r2SCAN+rVV10 predicts that orthorhombic Pd3B (001) (space group Pnma) (12.1 Å film) (remark: doubtful: it includes the strain energy of another functional's geometry) has a surface energy σ of 1.82 J m-2. PBEsol predicts that trigonal Nb2CoCuSn2 (11-20) (space group P3m1) (6.5 Å film) has a surface energy σ of 1.74 J m-2.